Simulation summary

| compound | symmetry | case | measured | functional | remark | result |
|---|---|---|---|---|---|---|
| Li3AlSiO5 | Pna21 | - | - | r²SCAN | - | maximum longitudinal piezoelectric coefficient e_33* 1.06 C/m²; maximum longitudinal piezoelectric strain constant 8.3 pC/N; largest shear component of the piezoelectric strain tensor 10.2 pC/N; magnitude of the hydrostatic piezoelectric coefficient d_h 1.2 pC/N; longitudinal g_max 117 mV m/N; maximum thickness-mode electromechanical coupling coefficient k_t² 10.0 % |
| Ag2Mo2O7 | P-1 | - | static permittivity 13.3 (ceramic, microwave frequency, sintered at 460 °C) | r²SCAN | - | static ε_r 17 |
| CsWCl6 | C2/c | - | - | r2SCAN+U+rVV10 | - | mean vibrational wavenumber of the Cs sublattice 56 cm^-1; mean vibrational wavenumber of the W sublattice 135 cm^-1; mean vibrational wavenumber of the Cl sublattice 181 cm^-1 |
| Cu2GaBSe4 | I-4 | - | - | r²SCAN | - | static ε_r 11 |
| Ti2Pt2InBi | I-42d | at T = 300 K | - | r²SCAN | - | 3rd-order/2nd-order force ratio in percent for thermal displacements with classical statistics 16; four-phonon share of heat-carrying phonon scattering in per cent 6; percentage contribution of tunneling to thermal conductivity 2 |
| HgIn4As4Se | R3m | - | - | r2SCAN+rVV10 | - | heat of formation -0.3 eV atom⁻¹ |
| Ba4Ti11O26 | P1 | - | - | r²SCAN | signs depend on the cell's orientation | second harmonic generation (SHG) coefficient d22 -1.97 pm/V; second harmonic generation (SHG) coefficient d33 1.63 pm/V; second harmonic generation (SHG) coefficient d32 1.32 pm/V; second harmonic generation (SHG) coefficient d31 1.23 pm/V; second harmonic generation (SHG) coefficient d11 -0.63 pm/V; second harmonic generation (SHG) coefficient d16 0.63 pm/V |
| SrCaZnSbP | Cmc21 | conduction electrons | - | HSE06 + SOC | - | absolute Seebeck coefficient S(T = 900 K) at doping level N = 1e+18 cm⁻³ -21 μV/K; absolute Seebeck coefficient S(T = 900 K) at doping level N = 1e+19 cm⁻³ -376 μV/K; absolute Seebeck coefficient S(T = 900 K) at doping level N = 1e+20 cm⁻³ -211 μV/K; absolute Seebeck coefficient S(T = 900 K) at doping level N = 1e+21 cm⁻³ -60 μV/K |